Simulation summary

r2SCAN predicts that the (100) surface of Ag47SbS24 (Amm2) has a surface energy per unit area of 0.35 J m-2.

r2SCAN gives the La₈PdTa₇O₃₁F(011̄) surface (#1) a surface energy per unit area of 1.22 J m-2.

r2SCAN gives the lanthanum rhodium oxide(011) surface (#62) a surface energy per unit area of 1.67 J m-2.

r2SCAN+rVV10 predicts that the Hg₁₀GeTcSe₄S₈(010) surface (#1) (remark: perhaps lowered by a distortion) has a surface energy per unit area of 0.35 J m-2.

r2SCAN predicts that the barium aluminum niobate(112) surface (#26) has a surface energy per unit area of 0.67 J m-2.

r2SCAN predicts that the (010) surface of Hf2ZrAlN (Cmcm) has a surface energy per unit area of 2.24 J m-2.

r2SCAN predicts that the (010) surface of CaHfW2N6 (C2/c) has a surface energy per unit area of 1.32 J m-2.

r2SCAN predicts that the TiNbTc(001) surface (#107) has a surface energy per unit area of 2.32 J m-2.